With HSE06 hybrid DFT, we obtain for an added C atom (bonded to 3 C at 1.48 to 1.56 Å; 1.0 Å into the 4H-SiC from the interface) at interstitial C (charge -1; spin moment 1 μB; 0.9 Å into the 4H-SiC from the interface) in a stack of SiO2 on (1-100) 4H-SiC (remark: one small model of the interface; includes a wider rearrangement of the stack; atoms move off their sites) an IAO-derived net atomic charge q(C) in the ground state of -0.05 e.